TaRuN2 in P-6, hexagonal
functional: DFT-PBE
energy of formation: -0.32 eV/atom

MoSSe, two-dimensional structure
functional: DFT-HSE06
computed band gap: 2.24 eV